First-principles data

DFT-HSE06 run on Mg₄Pt₂Ga₃, (100) film, about 14 Å thick (on the ordered crystal's own axes), with Li for the outermost Mg (remark: doubtful) finished: E_vac − EF = 3.10 eV
WC run on rhombohedral SrMgAgZn (R3m, #160), (112̄0) surface, 4.7 Å film (remark: doubtful) finished: E_vac − EF = 2.59 eV
DFT-HSE06 run on orthorhombic PtAl₃ (Pnma, #62), (110) surface, 7.6 Å film finished: E_vac − EF = 4.21 eV
EV93 run on tetragonal Ba₂CaCu₂ZnO₆ (P4/mmm, #123), (101) surface, 3.7 Å film finished: E_vac − EF = 3.16 eV
r²SCAN+rVV10 run on tetragonal BaPdGeSi₂ (I4mm, #107), (100) surface, 8.8 Å film finished: E_vac − EF = 3.67 eV
DFT (LDA) run on CaMgBi, (100) film, about 9 Å thick (on the ordered crystal's own axes), with La for the outermost Ca finished: E_vac − EF = 3.42 eV
DFT-HSE06 run on orthorhombic MnCoGe (Pnma, #62), (001) surface, 7.0 Å film (remark: doubtful) finished: E_vac − EF = 4.60 eV
DFT (LDA) run on hexagonal Ag₅Se (P6̄2m, #189), (101̄0) surface, 13.1 Å film finished: E_vac − EF = 5.24 eV
DFT-HSE06 run on ordered SnS₁.₅Te₀.₅, substitutional P impurity at the S site (site 2 of 3) in a sheet, 1 in 18 (remark: doubtful) finished: E_vac − EF = 5.27 eV
r²SCAN+D3(BJ) run on hexagonal Pd₅Zn (P6̄2m, #189), (101̄0) surface, 16.3 Å film finished: E_vac − EF = 4.65 eV
DFT-HSE06 run on hexagonal Sc₃Ru₂PdIn₃ (P6̄2m, #189), (101̄0) surface, 6.6 Å film finished: E_vac − EF = 3.63 eV
DFT-HSE06 run on Yb5Si3 (P63/mcm), (10-11) surface, 9.5 Å film finished: E_vac − EF = 2.68 eV
DFT-PBEsol run on cubic MgScCu₂ (Fm3̄m, #225), (110) surface, 8.9 Å film finished: E_vac − EF = 3.61 eV
rVV10 run on MgLaY, (100) film, about 8 Å thick, with Zn for the outermost Mg finished: E_vac − EF = 3.31 eV
DFT-PBEsol run on NbCo (Pnma), (010) surface, 7.9 Å film finished: E_vac − EF = 4.58 eV
v2-sregTM run on Fe₅CoNi₄, (110) film, about 8 Å thick ({310} on the underlying tetragonal axes), with Mn for the outermost Fe finished: E_vac − EF = 4.14 eV
DFT-r2SCAN run on Pt₂Cu, (001) film, about 11 Å thick, with Ni for the outermost Pt finished: E_vac − EF = 4.55 eV
DFT-PBEsol run on orthorhombic V₄Pd (Fmmm, #69), (100) surface, 10.7 Å film finished: E_vac − EF = 4.06 eV
r²SCAN+rVV10 run on hexagonal Ti₃AsSe₃ (P6₃/m, #176), (0001) surface, 8.8 Å film finished: E_vac − EF = 4.54 eV
DFT-HSE06 run on orthorhombic Ni₂InSn₂ (Pmmn, #59), (100) surface, 4.4 Å film finished: E_vac − EF = 4.35 eV
DFT-r2SCAN run on Nb₅Pd₄As₄, (110) film, about 7 Å thick, with Ni for the outermost Pd finished: E_vac − EF = 4.18 eV
HISS run on YPtPdIn, (110) film, about 12 Å thick, with Al for the outermost In finished: E_vac − EF = 3.43 eV
DFT (LDA) run on cubic MgTiZn₂ (Fm3̄m, #225), (110) surface, 8.9 Å film finished: E_vac − EF = 4.57 eV
BEEF-vdW run on tetragonal MoPtNi₂ (I4̄m2, #119), (100) surface, 5.4 Å film finished: E_vac − EF = 5.05 eV